[r2SCAN meta-GGA] Er2O2S (erbium oxysulfide) [P-3m1, #164] (remark: 4f moments left out): net moment = 0.00 μB/atom